First-principles data

At the r2SCAN+rVV10 level, a single P adatom on Cu(111) shows a closest Cu separation at the diffusion saddle point (lowest-barrier hop) of 2.17 angstrom, a vertical distance above the clean surface's outermost atom at the saddle of the minimum-barrier hop of 1.61 angstrom, a q_Bader(TS), lowest-barrier hop of -0.33 e and a size of the adatom's Hirshfeld spin moment at the activated state of the easiest hop of 0.00 μ_B.